DFT results

1. the reaction TiF3* → TiF2* + F* on Si/Ti-terminated Ti5Si3(0001): harmonic transition-state theory on RPBE//rev-vdW-DF2 (remark: the program warned about an electronic state) log10 of the forward rate coefficient in s⁻¹ at 200 °C 7.2, log10 of the forward rate coefficient in s⁻¹ at 300 °C 8.2, log10 of the forward rate coefficient in s⁻¹ at 400 °C 8.9, base-10 logarithm of the per-site reverse rate constant in s⁻¹ at 300 °C and unit coverages 6.2
2. a free-standing (001) film of 6 cation layers cut from monoclinic (P21/c) HfO2, 2×1 cell, bare, doped with 1 Ca for Hf and 1 O vacancy per 53 Å² cell, dopants in the second cation layer: r2SCAN on r2SCAN+rVV10 geometries (remark: not checked against measurements; includes a lasting rearrangement of the host; includes a move of the O vacancy to the surface) solution energy per Ca, taking up rock-salt CaO and giving off monoclinic HfO₂ 0.862 eV per Ca, change in vacuum-level offset upon doping (face nearer the dopants minus far face) -0.24 eV
3. zincite (zinc monoxide), point defect Pt(Zn), charge -1, spin 1/2, about Cs symmetry, nucleus: Zn with 4 O at 1.95 to 2.02 Å, 3.73 Å from the atom with the most spin: DD-PBE0 on HSE06 geometries zinc-67 nuclear quadrupole coupling constant (NQCC) 9.87 MHz, Voronoi atomic spin population ρ 0.007 electrons
4. monoclinic CuAl [No. 12], point defect Clᵢ, having pushed one Cu off its site, cell with β = 125°: LAK + defect scattering theory (remark: not checked against measurements; less reliable, as a host atom has left its site) orientationally averaged specific residual resistivity (dilute limit) 26.3 μΩ cm per at.%
5. Rh [Fm-3m], in shear on (110) along [1-10], other stresses relaxed: r²SCAN (remark: run without spin, though a magnetic state lies lower at the highest stress) length of the most stretched Rh–Rh bond at 0% shear strain 2.687 Å, length of the most stretched Rh–Rh bond at 1.4% shear strain 2.697 Å, length of the most stretched Rh–Rh bond at 3.5% shear strain 2.712 Å, length of the most stretched Rh–Rh bond at 7% shear strain 2.739 Å, length of the most stretched Rh–Rh bond at 10.5% shear strain 2.768 Å, length of the most stretched Rh–Rh bond at 14% shear strain 2.799 Å
6. rutile SnO2 [P42/mnm], Zn on Sn's site next to a vacancy of O, charge +1, spin 1/2, about Cs symmetry, nucleus: Sn with 6 O at 2.06 to 2.08 Å, 4.82 Å from the atom with the most spin, mean of 2 alike: DD-PBE0 on HSE06 geometries Voronoi atomic spin population ρ 0.000 electrons
7. amorphous In-Ga-Zn oxide (In:Ga:Zn = 4:2:3), Zn atom (bonded to 4 O; 3.77 Å from the defect) at an O vacancy holding one H (charge -1; as H on metal; the missing O was bonded to 1 In, 1 Ga and 2 Zn; nearest metals Ga at 1.7 Å, Zn at 1.9 Å, Zn at 1.9 Å, In at 2.6 Å and Ga at 3.2 Å): LAK on r2SCAN geometries (remark: such values missed their lab check; a learned potential made the glass; metals trap two of the electrons, and in HSE06 such forms are almost never as stable as charge +1) QCC C_Q for Zn-67 -19.4 MHz
8. the reaction SiBr3I* → SiBr2I* + Br* on Si-terminated Mo5Si3(110): harmonic transition-state theory on RPBE//rev-vdW-DF2 (remark: DFT didn't follow the whole path; the reactant is unbound in this method, so this means little) log10 of the forward rate coefficient in s⁻¹ at 200 °C 10.5, log10 of the forward rate coefficient in s⁻¹ at 300 °C 10.9, log10 of the forward rate coefficient in s⁻¹ at 400 °C 11.1
9. hydroxylated α-cristobalite SiO₂(101) surface with a single-silanol density of 4.9 OH/nm², etch step (*NH)3SiF + HF(g) + NH3(g) → (*NH)2SiF2 + *NH2 + NH3(g) (HF breaking the Si-N back bond, with NH3 as the proton's relay; NH in place of three of the site's O neighbours), 1.63 nm² cell: RPBE//r2SCAN+rVV10 (remark: r2SCAN+rVV10 missed its lab check on barriers; a higher saddle may lie on the way; the saddle covers only a later part of the step; the saddle covers only part of the step) forward activation barrier starting from the adsorbed reactant 1.08 eV, apparent activation barrier relative to the separated reactants 0.17 eV, backward barrier from the adsorbed product state 0.41 eV, highest overall barrier between any state and a later state, with the desorption step counted 1.08 eV
10. the second transition state in the aqueous oxidation of the Si-Ge bond of Si(OH)-Ge at a corner of a ten-atom cage cut from silicon and capped with H, as on a (111) face, with Si elsewhere (a cluster model of SiGe) by HO2⁻, 3 further explicit waters, etchant at 1 mol/L, multistep oxidation; at this point: Ge-O forms, Si-Ge breaks and O-O breaks: B3LYP-D4/C-PCM length of the Si–Ge bond to the leaving group 2.743 Å, imaginary-mode frequency ν_i (magnitude) 387 1/cm
11. orthorhombic titanium monosilicide (TiSi) [No. 62], point defect Cr(Ti): PBEsol on r2SCAN geometries local magnetic moment on Cr 1.14 μB
12. hafnium zirconate (HfZrO₄) [No. 7], W(Hf)-Al(Zr), polar orthorhombic phase, Hf and Zr in alternate (001) planes, charge +1, atom: W with 7 O at 1.85 to 2.24 Å, part of the defect: PBEsol ΔSCF on r2SCAN geometries (remark: such values missed their lab check, which had only other elements) W 4f XPS chemical shift vs. W on the Hf site (q = +2) -0.29 eV
13. formation of neutral [ScCl₂(OH)(H₂O)₃] plus H₂O and H⁺ from the [ScCl₂(H₂O)₅]⁺ cation in water: LC-ωPBE-D3(BJ)/SMD//B3LYP-D4 with no outer waters and a literature proton hydration energy (remark: the same calculation in ωB97M-V/SMD missed its lab check; the method's mean absolute error on like measurements is 4.1 log units) acidity constant pK_a at 25 °C 0.6
14. vapor-phase conversion of IrCl₃ into Ir(SiH₃)₂Cl₃ via Si₂H₆ oxidative addition: ωB97X-D3(BJ) (remark: a species has a lower, rearranged form) product-state d_Si–Si of the scissile bond after cleavage 2.97 Å, Mayer bond order of the broken Si–Si bond in the product 0.15, Ir-Si distance of the shorter new bond in the product 2.35 Å, Mayer BO of the shorter new Ir-Si bond in the product 0.89, d(Ir-Si), longer new bond, product 2.41 Å, Ir-Si Mayer bond order of the longer new bond in the product 0.77
15. bare m-HfO₂(001) surface, O atom (bonded to N, and to 2 Hf of the surface) of intact adsorbed N2O, coverage 0.95 per nm²: r2SCAN ΔSCF on r2SCAN+rVV10 geometries (remark: not checked against measurements; the surface is metastable, as it has a lower form) O 1s core-electron binding energy shift (ΔCEBE) relative to O bound to N in an isolated N₂O molecule -3.72 eV, O 1s CLS in the initial-state approximation, relative to O bonded to N in isolated N₂O molecules -0.71 eV, core-hole screening part of the O 1s CLS relative to O bonded to N in an isolated N₂O molecule -3.01 eV
16. tetragonal hafnium(IV) silicate (HfSiO₄) [No. 141], Va(O)-F(O), charge -2, spin 1/2, about Cs symmetry, nucleus: Hf with 7 O at 2.20 to 2.72 Å and 1 Si at 2.51 Å, with the most spin: PBEsol on HSE06 geometries (remark: hardly checked against measurements for such a metal; the orbital term is left out, and may be large; the isotropic part lacks core polarization) ¹⁷⁷Hf Fermi contact hyperfine interaction -29.2 MHz, ¹⁷⁷Hf anisotropic hyperfine parameter b (A∥ = a + 2b) -10.9 MHz